Crystal	Space group	System	Functional	Remark	Result
ZrTa2C3	Cmcm	-	DFT (PBE)	doubtful	DOS within ~0.4 eV of E_F 0.289 states/eV per atom
Ti3Ta3C4Si2	P3m1	-1.6% (0001) biaxial strain	DFT (PBE)	-	DOS within ~0.4 eV of E_F 0.351 states/eV per atom; strain energy 6.087 meV/atom; average in-plane stress (tensile positive) -4.801 GPa